DFT results

- C14 YRu₂, no spin: r²SCAN modulus of rigidity 40 GPa, E-modulus 113 GPa